{"compound": "Si0.5Ge0.5(100)-(2×1), with one H on each dimer atom versus amorphous HfO2 with 6.7 OH per nm²", "system": "initial uptake of tetrakis(dimethylamido)hafnium after the inhibitor butanethiol (100 Pa; a layer with a one-molecule gap in each cell wherever it stays), precursor at 10 Pa", "method": "transition-state theory on ωB97M-V//r2SCAN+rVV10 (no better than guessing on published processes)", "remark": "r2SCAN+rVV10 missed its lab check on sticking probabilities; first steps on ideal surfaces, not a film's selectivity; one patch of a glass that a learned potential made; this approach missed its lab check on selectivity; uptake on H-terminated SiGe may be too low; uptake on HfO2 is rough", "log10 of the uptake rate on H-terminated SiGe over that on HfO2 (150 °C)": -4.4, "log10 of the uptake rate on H-terminated SiGe over that on HfO2 (250 °C)": -4.8, "log10 of the uptake rate on H-terminated SiGe over that on HfO2 (350 °C)": -4.9}